{"formula": "(101) face of α-cristobalite SiO2 carrying 4.9 NH2 per nm²", "case": "etch step (*O)3Si(NH2) + HF(g) → (*O)3SiF + NH3(g) (HF replacing NH2, with a neighbouring group of the surface as the proton's relay), simulation cell of 1.63 nm²", "xc": "transition-state theory on HSE06-D3(BJ)//r2SCAN+rVV10 with a ωB97M-V cluster correction", "remark": "r2SCAN+rVV10 missed its lab check on barriers; the surface is metastable, as it has a lower form", "base-10 logarithm of the reaction rate in s⁻¹ per unoccupied site, starting from the gaseous reactant at 1 Torr and 25 °C": -11.0, "base-10 logarithm of the reaction rate in s⁻¹ per unoccupied site, starting from the gaseous reactant at 1 Torr and 250 °C": -5.8, "base-10 logarithm of the reaction rate in s⁻¹ per unoccupied site, starting from the gaseous reactant at 1 Torr and 600 °C": -3.1, "decadic logarithm of the barrier-crossing rate constant in s⁻¹ from the adsorbed state at 25 °C": -9.9, "decadic logarithm of the barrier-crossing rate constant in s⁻¹ from the adsorbed state at 250 °C": -0.7, "decadic logarithm of the barrier-crossing rate constant in s⁻¹ from the adsorbed state at 600 °C": 4.1}